First-principles data

| crystal | case | functional | result |
|---|---|---|---|
| aqueous [Al(C6H8N3O2)(H2O)3]²⁺ ion | octahedral, singlet, ligand bound by 1 amine N, 1 carboxyl O and 1 ring N, protonated at ring N; ligand, in any protonation state: L-histidinate | B3LYP-D4/C-PCM with no outer waters | Al-O(carboxy) bond length 1.864 Å; Al–N_ring bond distance 1.979 Å; Al–N_amine bond distance 2.003 Å; length of the shortest Al–OH₂ bond 1.920 Å; length of the longest aluminum–water bond 1.955 Å |
| aqueous [Al(C2O4)3]³⁻ | octahedral, singlet, ligand bound by 6 carboxyl O; ligand, in any protonation state: oxalate | B3LYP-D4/C-PCM with no outer waters | Al-O(carboxy) bond length 1.905 Å |
| aqueous [Al(C2H3O2)3(H2O)3] | octahedral, singlet, ligand bound by 3 carboxyl O; ligand, in any protonation state: acetate | B3LYP-D4/C-PCM with no outer waters | Al-O(carboxy) bond length 1.883 Å; length of the shortest Al–OH₂ bond 1.935 Å; length of the longest aluminum–water bond 1.945 Å |
| aqueous [Al(C6H13NO4)(OH)(H2O)4]²⁺ ion | octahedral, singlet, ligand bound by 1 carboxyl O, protonated at alcohol O ×2 and amine N; ligand, in any protonation state: bicinate | B3LYP-D4/C-PCM with no outer waters | Al-O(carboxy) bond length 1.879 Å; r(Al-OH) 1.777 Å; length of the shortest Al–OH₂ bond 1.943 Å; length of the longest aluminum–water bond 1.971 Å |